crystal, system, method, remark, total electron-impact ionization cross section at 100 eV [Å²], total electron-impact ionization cross section at 200 eV [Å²], total electron-impact ionization cross section at 500 eV [Å²], total electron-impact ionization cross section at 1000 eV [Å²]
gaseous Zn(OSiMe3)2, name: bis(trimethylsiloxo)zinc, binary-encounter-Bethe (BEB) theory on G0W0 levels//ωB97X-D3(BJ), not checked against measurements, 30.6, 24.8, 14.9, 9.19
gaseous ReO2Cl3, name: trichlorodioxorhenium, binary-encounter-Bethe (BEB) theory on G0W0 levels//ωB97X-D3(BJ), not checked against measurements, 16.7, 13.5, 8.02, 4.89
gaseous SiH3(nBu), name: butylsilane, binary-encounter-Bethe (BEB) theory on G0W0 levels//ωB97X-D3(BJ), not checked against measurements, 15.6, 12.0, 6.88, 4.13
gaseous BOI, name: iodooxoboron, binary-encounter-Bethe (BEB) theory on G0W0 levels//ωB97X-D3(BJ), not checked against measurements, 7.35, 5.76, 3.35, 2.03
gaseous P(CF3)2, name: bis(trifluoromethyl)phosphorus, binary-encounter-Bethe (BEB) theory on G0W0 levels//ωB97X-D3(BJ), not checked against measurements, 12.7, 11.5, 7.52, 4.78
gaseous TiH4, name: titanium tetrahydride, binary-encounter-Bethe (BEB) theory on G0W0 levels//ωB97X-D3(BJ), not checked against measurements, 5.66, 4.44, 2.60, 1.58
gaseous Ta(NEt)Cl3, name: trichloro(ethylimido)tantalum, binary-encounter-Bethe (BEB) theory on G0W0 levels//ωB97X-D3(BJ), not checked against measurements, 21.6, 16.9, 9.81, 5.91
gaseous IrOCl3, name: trichlorooxoiridium, binary-encounter-Bethe (BEB) theory on G0W0 levels//ωB97X-D3(BJ), not checked against measurements, 16.4, 13.1, 7.72, 4.69
gaseous OsO2F, name: fluorodioxoosmium, binary-encounter-Bethe (BEB) theory on G0W0 levels//ωB97X-D3(BJ), not checked against measurements, 8.84, 7.73, 4.92, 3.08
gaseous TiCl3(OAc), name: (acetato)trichlorotitanium, binary-encounter-Bethe (BEB) theory on G0W0 levels//ωB97X-D3(BJ), not checked against measurements, 20.4, 16.5, 9.79, 5.96
gaseous Si(iBu)F3, name: trifluoro(isobutyl)silane, binary-encounter-Bethe (BEB) theory on G0W0 levels//ωB97X-D3(BJ), not checked against measurements, 16.4, 13.7, 8.44, 5.21